Simulation summary

Within rMS-RPBEl, the In2AlAs3(110) surface (C222_1, #20) (11.3 Å thick film) is found to have an electron affinity of 3.6 eV.
Neutral Hf on the K site in K2HfPoO6 (Fm-3m, #225) (30-atom cell, chemical potentials of the pure elements) was studied in hybrid DFT (HSE06) (remark: doubtful: it includes the strain energy of another functional's geometry), where its energy of formation equals -1.8 eV.
Re incorporated on the Pt sublattice in Pt2Si (diplatinum silicide) (I4/mmm, #139) (1 of 16 replaced) was studied in hybrid DFT (HSE06), where its N(E) within ~0.4 eV of EF equals 0.162 states/eV per atom.
Within DFT-LDA, SrMg2Sn2 (P4/nmm, #129) (remark: doubtful: it includes the strain energy of another functional's geometry) is found to have an enthalpy of formation of -0.5 eV per atom.
Within WC, Ba3As2Sb (P-62m, #189) is found to have a calculated Eg of 0.0 eV.
Within DFT (r2SCAN), Cu incorporated on the Al sublattice (next to 6 Al and 6 Co) in Co2Al5 (P6_3/mmc, #194) (1 of 20 replaced) is found to have a N(E) within ~0.4 eV of EF of 0.370 states/eV per atom.
Within PET-OMat-S (machine-learned potential), Al incorporated on the Zn sublattice in Pd8AuZn2 (Immm, #71) (1 of 6 replaced) is found to have an energy of substitution of -1.5 eV.
Within DFT (r2SCAN), Ta3NbAu8 (Immm, #71) is found to have a K0 of 205 GPa.
Neutral Sc on the Al site in ScZnGaAl (Pmmm, #47) (32-atom cell, chemical potentials of the pure elements) was studied in hybrid DFT (HSE06) (remark: doubtful: it includes the strain energy of another functional's geometry), where its energy of formation equals 0.7 eV.
Within DFT (r2SCAN), Co incorporated on the Pt sublattice in FePt2Ni9 (P4/mmm, #123) (1 of 8 replaced) is found to have an energy of substitution of 0.4 eV.
Al incorporated on the Pd sublattice in L12 VPd3 (1 of 24 replaced) was studied in MACE-MPA-0 (machine-learned potential), where its energy of substitution equals -0.8 eV.
Hf2ZrSnO8 (P-42m, #111) was studied in MACE-MPA-0 (machine-learned potential), where its average volume per atom equals 11 Å³/atom.
Within r2SCAN+rVV10, the MnRu2Sn(110) surface (Fm-3m, #225) (6.5 Å thick film) (remark: not the ground state; doubtful) is found to have a spin polarization near the Fermi level of 27.50 %.
Pd10InHgSe2 (I4/mmm, #139) was studied in DFT (r2SCAN), where its enthalpy of formation equals -0.3 eV per atom.
Within DFT (PBEsol), K4HClBr2 (P2/m, #10) (remark: doubtful) is found to have a me* of 0.83 m_0.
Within DFT (r2SCAN), half-Heusler HfIrSb (F-43m, #216) is found to have an a-axis length of 6.300 Å.
Ge substituting for Si (site 1 of 2) in MoSi7C8 (I-4m2) (1 in 14) was studied in DFT (PBEsol), where its energy of substitution equals 1.2 eV.
the Fe3B2(101) surface (P4/mbm, #127) (5.0 Å thick film) was studied in DFT (PBEsol), where its calculated Eg equals 0.0 eV.
Within hybrid DFT (HSE06), ScTaO4 (scandium tantalate) (Pmn2_1, #31) is found to have an enthalpy of formation of -3.3 eV per atom.
Within DFT (PBEsol), neutral U on the Ru site in URuGa5 (P4/mmm, #123) (28 atoms/cell) (remark: doubtful) is found to have an average outward movement of the atoms coordinating the defect site of 0.249 Å and a largest host-atom relaxation distance of 0.487 Å.
Sb incorporated on the Pt sublattice in PtAg3 (Pm-3m, #221) (1 of 8 replaced) was studied in DFT (r2SCAN), where its energy of substitution equals 0.1 eV.
Within DFT (r2SCAN), the SrInP(110) surface (P4/nmm, #129) (9.1 Å thick film) (remark: doubtful) is found to have a N(E) within ~0.2 eV of EF of 0.230 states/eV per atom.
Zr substituting for Sr in SrMg5 (P4/mmm) (1 in 9) was studied in DFT-LDA (remark: doubtful), where its N(E) within ~0.4 eV of EF equals 0.509 states/eV per atom.
Within EAM (force field), CoAgAl5 (Cm, #8) (remark: doubtful: it relaxed to a cell whose proportions differ from the given one's by over 8%) is found to have an average volume per atom of 16 Å³/atom.